First-principles data

Compound  Symmetry  Functional  ε_s
Ag2NiScF7  #44  r2SCAN+U and HSE06  10.9
Y2CoF8  #12  r2SCAN+U and HSE06  8.3